Simulation summary

SrSi7N10 (Pc) | r2SCAN meta-GGA | highest polar LO phonon frequency: 1218 cm-1
Ba2InOsO6 (Fm-3m) | r²SCAN and HSE06 | highest polar LO phonon frequency: 728 cm-1
AuBiO2 (#11) | r2SCAN meta-GGA | highest polar LO phonon frequency: 648 cm-1
Sr2YbMoO6 (P21/c) | PBEsol+U | highest polar LO phonon frequency: 695 cm-1
Fe2Se3S (#6) | r2SCAN meta-GGA | highest polar LO phonon frequency: 395 cm-1
AgTeO3 (#11) | r2SCAN meta-GGA | highest polar LO phonon frequency: 765 cm-1
ramsdellite TiO2 (Pnma) | r2SCAN meta-GGA | highest polar LO phonon frequency: 862 cm-1
VMgAgO4 (#82) | r2SCAN meta-GGA | highest polar LO phonon frequency: 914 cm-1
magnesium germanium nitride (#122) | r2SCAN meta-GGA | highest polar LO phonon frequency: 818 cm-1
Cs2Al2Sb2O7 (P-3m1) | r2SCAN meta-GGA | highest polar LO phonon frequency: 1036 cm-1
Cu3Ga2(SeO3)6 (P21/c) | r²SCAN and HSE06 | highest polar LO phonon frequency: 854 cm-1
CrDyTeO6 (#163) | r²SCAN+U and HSE06 | highest polar LO phonon frequency: 748 cm-1
CaZrS3O12 (#161) | r2SCAN meta-GGA | highest polar LO phonon frequency: 1325 cm-1
Bi7O5F11 (#5) | r2SCAN meta-GGA | highest polar LO phonon frequency: 617 cm-1
Ga4SiO8 (#12) | r2SCAN meta-GGA | highest polar LO phonon frequency: 949 cm-1
IrYBa3O6 (#167) | r2SCAN meta-GGA | highest polar LO phonon frequency: 563 cm-1
C4H7KO6 (Cc) | r²SCAN and r²SCAN+rVV10 | highest polar LO phonon frequency: 3510 cm-1
tricalcium disilicate (#46) | r2SCAN meta-GGA | highest polar LO phonon frequency: 1075 cm-1
DyAgTe2 (P-421m) | r²SCAN and r²SCAN+rVV10 | highest polar LO phonon frequency: 171 cm-1
chromium antimony triselenide (#62) | r²SCAN+rVV10 and PBEsol+U | highest polar LO phonon frequency: 282 cm-1
VCrAsO6 (#102) | r²SCAN+U and HSE06 | highest polar LO phonon frequency: 825 cm-1
A-type yttrium oxide | r2SCAN meta-GGA | highest polar LO phonon frequency: 649 cm-1
Al2BaTe4 (#97) | r²SCAN and r²SCAN+rVV10 | highest polar LO phonon frequency: 331 cm-1
benitoite-type CaKP3O9 | r2SCAN meta-GGA | highest polar LO phonon frequency: 1334 cm-1
CaMnGe (P4/nmm) | r²SCAN+U and HSE06 | highest polar LO phonon frequency: 230 cm-1
CaNb2F12 (C2) | r²SCAN and r²SCAN+rVV10 | highest polar LO phonon frequency: 755 cm-1
columbite-type calcium metaniobate | r2SCAN meta-GGA | highest polar LO phonon frequency: 906 cm-1
TiHf3Ba4O12 (#38) | r2SCAN meta-GGA | highest polar LO phonon frequency: 728 cm-1
ScHoS3 (#62) | r2SCAN meta-GGA | highest polar LO phonon frequency: 404 cm-1
ZnAgAsS3 (#9) | r2SCAN meta-GGA | highest polar LO phonon frequency: 392 cm-1
ScVO8Se2 (#14) | r2SCAN meta-GGA | highest polar LO phonon frequency: 1062 cm-1
PdY2SrO5 (#127) | r2SCAN meta-GGA (remark: has imaginary modes) | highest polar LO phonon frequency: 747 cm-1